GLLB-SC gives monoclinic S1 Se3 Zn4 (No. 8) (-1.5% biaxial strain parallel to (001)) a computed band gap of 2.50 eV.
GLLB-SC gives rhombohedral Br6 Cd1 Pb1 Tl2 (No. 146) (in the unit cell of Tl2SrPbBr6) a computed band gap of 3.76 eV.
DD-RSH-CAM predicts that trigonal Ga1 O3 Sn1 (No. 162) has a computed band gap of 3.64 eV.
HSE06 hybrid DFT gives zinc-blende magnesium selenide (-1.2% biaxial strain parallel to (001)) a computed band gap of 3.65 eV. As measured, unstrained MgSe (zinc blende, F-43m) has a band gap of 4.05 eV (300 K).
evGW0@PBEsol predicts that cubic CaPbF6 (calcium hexafluoroplumbate) (No. 225) has a computed band gap of 7.78 eV.
DD-r²SCANH predicts that orthorhombic As1 Cd1 Sb1 Sr2 (No. 36) (+1% biaxial strain parallel to (010)) has a computed band gap of 1.12 eV.
PBE0-1/3+SOC gives orthorhombic Cs1 Na2 O6 Rb1 Ti1 Zr1 (No. 38) a computed band gap of 6.87 eV.
r²SCAN+rVV10 predicts that Y2PdSi (Amm2) has a computed band gap of 0.00 eV.